First-principles data

r2SCANh gives trigonal RuBeS2 (space group P3m1) a volume of 15 Å³ per atom.

HSE06 gives In4GaP5 (space group C2) a calculated band gap of 1.5 eV. In the lab, Ga0.2In0.8P (alloy, F-43m) shows a band gap of 1.54 eV (single crystal, 300 K, direct, absorption).

r2SCAN gives tetragonal Ta3Ba2RbO10 (space group P4/mmm) a formation energy of -3.2 eV per atom.

r2SCAN+rVV10 gives trigonal Nb2CuS4 (space group P3m1) a mean voltage with Li down to 0.05 V of 1.30 V, a capacity for Li down to 0.05 V of 568 mAh/g and a change of volume with Li down to 0.05 V of 84 %.

optB86b-vdW gives tetragonal ReRbO4 (space group I-42m) a net magnetic moment of 0.0 μB per atom.

HSE06 predicts that CsClO4 (space group Cmcm) has a calculated least direct gap of 7.73 eV.

r2SCAN gives tetragonal Th2Mg2Ba5O11 (space group I4/mmm) a density of 6.78 g/cm³, an energy above competing phases of 21 meV/atom and a cohesive energy of 6.06 eV/atom.

r2SCAN predicts that tetragonal In2Pd3W15 (space group P4/mmm) has a shear modulus of 109 GPa and a Young's modulus of 285 GPa.